Computed values

Compound & Symmetry & Case & Functional & Remark & Result \\
\hline
Pt3Pd4Ge4 & P3m1 & - & r2SCAN & - & DOS within ~0.4 eV of EF 0.283 states/eV per atom \\
Co5Pt4 & I4/mmm & - & WC & - & DOS within ~0.2 eV of EF 1.073 states/eV per atom; DOS spin polarization near EF -54.16 %; largest on-site spin moment 1.876 μ_B \\
RuPtAl2 & Fmm2 & - & mBEEF & doubtful: it includes the strain energy of another functional's geometry & energy measured from that of the P4/mmm ordering with an unlike-pair fraction of 67% 32.98 meV/atom \\
TiNb6In & Amm2 & external pressure of 4.5 GPa & r2SCAN & - & DOS within ~0.2 eV of EF 0.879 states/eV per atom \\